First-principles data

transition-state theory on ωB97M-V//r²SCAN+rVV10 with a CCSD(T) cluster correction run on α-cristobalite SiO2(101) with 4.9 single silanols per nm², reaction O-V(NMe2)3* + H2O → O-V(NMe2)2(OH)* + HNMe2 (co-reactant's ligand exchange; following O-H* + V(NMe2)4 → O-V(NMe2)3* + HNMe2; the grafted V is bonded to one O of the surface), 1.63 nm² cell (remark: r2SCAN+rVV10 missed its lab check on barriers; the products lie above the transition state; the reference surface isn't in its lowest form; the reference surface relaxed to a lower form) finished: log10 k (s⁻¹) for barrier crossing from the adsorbed state, 300 °C = 9.5, log10 k (s⁻¹) for barrier crossing from the adsorbed state, 400 °C = 9.9